DFT results

Compound, Symmetry, Theory, Linear coefficient of the conduction edge's spin splitting in HSE06 [eV Å], Overall share of the conduction edge's spins on one axis in HSE06 [%], Excess of the least direct gap over the band gap with spin-orbit coupling in HSE06 [eV], Overall share of the valence edge's spins on one axis in HSE06 [%], Valley splitting of the valence edge in HSE06 [meV], Share of Rashba's pattern in the conduction edge's spins in HSE06 [%]
Cu3NbSe2S2, Cmm2, HSE06 with spin-orbit coupling, 0.10, 83, 0.55, 81, 0.000, 12